Calculated properties

compound	system	functional	remark	result
amorphous SiO2 with 4.1 OH per nm²	reaction O-H* + HfCl4 → O-HfCl3* + HCl at a full inhibitor layer of 2,2,6,6-tetramethyl-3,5-heptanedione (enol) (bound by Hthd + OH* → C11H19O2* + H2O; 1.4 per nm²), less one molecule per cell,, 1.45 nm² cell, gas at 10 Pa	transition-state theory on r2SCAN+rVV10	not checked against measurements; one patch of a glass that a learned potential made; the slab has a lower form; with estimated vibrations	log10 of the rate constant of desorption of the gaseous product in s⁻¹ (250 °C) 12.7; log10 of the reaction probability per collision (250 °C) 0.0
amorphous HfO₂ with 6.7×10¹⁴ OH/cm²	reaction O-H* + SiH3Me → O-SiH2Me* + H2 (SiH3Me = methylsilane), supercell area 1.19 nm², p_gas = 10 Pa	transition-state theory on rev-vdW-DF2//r2SCAN+rVV10	not checked against measurements; one patch of a glass that a learned potential made; other bonds change too	log10 of the rate constant of desorption of the gaseous product in s⁻¹ (250 °C) 12.9